Calculated properties

ThAgAsO (P4/nmm) was studied in r²SCAN, where its enthalpy of formation equals -2.05 eV/atom.